First-principles data

According to r2SCAN, a N dopant on an O site (N_O) in MgO (charge +4, Cs symmetry, local vibrational mode: the 2nd highest of 4, an asymmetric O-N-O stretch) (remark: its lab check passed, but had no case like this) has a Δω_harm (¹⁴N → ¹⁵N at the defect N) of -14.3 cm^-1.
According to r2SCAN, a B dopant on a Ga site next to a N interstitial (B_Ga–N_i) in GaN (charge -1, Cs symmetry, local vibrational mode: the 4th highest of 10) has a harmonic vibrational frequency shift on substituting ¹⁰B for the defect's ¹¹B of 4.4 cm^-1 and a ν_harm(¹⁵N) − ν_harm(¹⁴N) for substitution of one N at a distance of 1.65 Å from the defect B of -17.8 cm^-1.